First-principles data

lanthanum nitride La2N [#166]; r²SCAN; volume 26.6 Å³ per atom
lithium hexafluorotitanate [#70]; r²SCAN; magnetization M 0.00 μB/atom